[r2SCAN+rVV10] zincblende AlAs (311) (remark: may be polar): surface energy = 1.3 J/m²